compound, symmetry, case, theory, result
RuW7, "Im-3m, cubic", "under uniaxial strain of +1.6% in the [111] direction, other dimensions fixed", PBEsol, density of states within about 0.2 eV of the Fermi energy 0.706 states/eV per atom; energy relative to the unstrained structure 5.910 meV/atom; axial stress under uniaxial loading (tensile positive) 7.785 GPa
MgCdZnSe3, "P3m1, trigonal", -, r2SCAN, formation energy -1.00 eV per atom